Calculated properties

* monoclinic In3GaN3As (#6): rev-vdW-DF2 volume 17 Å³/atom
* ZrCoGe (Pnma), (001) surface, 10.7 Å film: r2SCAN mean distance to the nearest neighbour 2.474 Å, distance between the film's outermost nuclei 9.424 Å, shortest distance between two atoms 2.299 Å
* orthorhombic AgLaSi (#63): PBEsol elastic Debye temperature 311.3 K
* cubic GeC2N4 (#224): MS0 volume 23 Å³/atom
* cubic GaCoFeCr (#216): PBEsol lowest optical phonon at the zone centre (negative if imaginary) 222.9 cm⁻¹
* PtGe2, (110) film, about 11 Å thick, with Ni for the outermost Pt: rev-vdW-DF2 work function 4.8 eV
* Sr2PdZn3Ga4 (C222), Sn substituting for Zn (5-fold site), 1 in 9: HSE06 density of states within about 0.4 eV of the Fermi level 0.368 states/eV per atom
* cubic IrV2Ti(110) surface (#216), 6.4 Å film: r2SCAN surface energy 2.8 J/m2
* hexagonal IrSc6Sb2(10-10) surface (#189), 6.6 Å film: HSE12 work function 3.1 eV
* BaAgAuS2 (C2/m), Pb substituting for Au, 1 in 6: r2SCAN+rVV10+SOC (remark: doubtful: it includes the strain energy of another functional's geometry) substitution energy 1.5 eV
* orthorhombic Sn2Ir2Ba(010) surface (#70), 8.6 Å film: r2SCAN+D3(BJ) density of states within about 0.2 eV of the Fermi level 0.550 states/eV per atom
* monoclinic Hf4LuYC3N3 (#10): SevenNet-l3i5 (machine-learned potential) shear modulus (Hill average) 131.9 GPa, Young's modulus (Hill average) 325.7 GPa, highest zone-centre vibration of the computed cell 639.6 cm⁻¹, energy of mixing from Y2Hf4C3N3 and Lu2Hf4C3N3 in the P2/m structure 7.681 meV/atom, Poisson's ratio (Hill average) 0.234, longitudinal speed of sound in a polycrystal 5.808 km/s
* tetragonal Ga2SiSe (#122): PET-OMAD-S (machine-learned potential) bulk modulus 59 GPa
* monoclinic InAgSTe(010) surface (#9), 13.0 Å film: HSE12 calculated band gap 2.1 eV
* hexagonal ordered Nb2CSi0.5Sn0.5 (#187), neutral Si(C), 32-atom cell: r2SCAN mean outward shift of the defect site's first shell of neighbours 0.165 Å, largest shift of a host atom 0.210 Å
* In7As4Sb3 (R3): optB88-vdW (remark: doubtful: it includes the strain energy of another functional's geometry) formation energy -0.2 eV/atom